First-principles data

| compound | symmetry | system | functional | remark | result |
|---|---|---|---|---|---|
| 4H-AgI | - | 2D sheet, N = 4 layers | rVV10 | - | harmonic mean of the directional hole effective masses 0.464 m₀ |
| ordered Cs₀.₅Rb₀.₅AgS₃ | C2, No. 5 | - | HSE06 | - | harmonic mean of the directional hole effective masses 3.096 m₀; ΔE_mix vs. C2/c CsAgS₃ and C2/c RbAgS₃ 1.560 meV per atom |
| ordered K₀.₅Rb₀.₅LiTe | P4mm, No. 99 | - | LDA | doubtful | harmonic mean of the directional hole effective masses 0.706 m₀ |
| CaLaAgTe₃ | P2₁/m, No. 11 | - | PBEsol | - | harmonic mean of the directional hole effective masses 0.353 m₀ |